r2SCAN meta-GGA gives hexagonal BaPt₅ (space group P6/mmm) an a-axis plasma energy of 4.0 eV and a plasma energy along the c axis of 5.0 eV.
PBEsol + SOC gives YGaI (space group P-3m1) a ħω_p of 1.7 eV, a ⟨v_F²⟩^(1/2) of 0.32 ×10⁶ m/s, a Fermi-level density of states g(EF) summed over spin of 0.29 per eV per atom, an electron–phonon coupling constant λ of 0.18, a λtr of 0.18 and a λtr-weighted median phonon energy of 16 meV.
r2SCAN meta-GGA gives tetragonal ScAu₄ (space group I4/m) an a-axis plasma energy of 4.8 eV and a plasma energy along the c axis of 4.6 eV.
r2SCAN meta-GGA predicts that Y2Ni2In (space group Cmmm) has a ħω_p of 4.4 eV, a ⟨v_F²⟩^(1/2) of 0.54 ×10⁶ m/s, a Fermi-level density of states g(EF) summed over spin of 0.51 per eV per atom, an electron–phonon coupling constant λ of 0.27, a λtr of 0.29 and a λtr-weighted median phonon energy of 14 meV.
r2SCAN meta-GGA gives hexagonal Zr₃Cu₄Si₂ (space group P6̄2m) an a-axis plasma energy of 2.1 eV and a plasma energy along the c axis of 2.3 eV.
DFT (PBEsol) gives tetragonal FeCo₄ (space group I4/m) a majority-spin plasma energy of 5.6 eV, a N(EF) for majority spin of 0.15 per eV per atom, an electron-phonon coupling strength in the majority-spin channel of 0.11, a transport EPC parameter in the majority spin channel of 0.10, a plasma frequency of the minority-spin carriers of 2.6 eV and a Fermi-level DOS of minority-spin electrons of 0.86 per eV per atom.
r2SCAN meta-GGA gives Sc3As2S (space group P-3m1) a ħω_p of 4.3 eV, a ⟨v_F²⟩^(1/2) of 0.69 ×10⁶ m/s, a logarithmic average phonon frequency ω_log of 24 meV, a coupling-weighted RMS phonon energy of 26 meV, an electron-phonon coupling constant λ times mean square phonon energy of 170 meV² and a phonon energy at which the cumulative electron-phonon coupling λ(ω) reaches half its total of 27 meV.
r2SCAN meta-GGA gives tetragonal ZrCuGe₂ (space group P4/nmm) a ħω_p of 4.6 eV, a ⟨v_F²⟩^(1/2) of 0.58 ×10⁶ m/s, a Fermi-level density of states g(EF) summed over spin of 0.40 per eV per atom, an electron–phonon coupling constant λ of 0.44, a λtr of 0.45 and a λtr-weighted median phonon energy of 20 meV.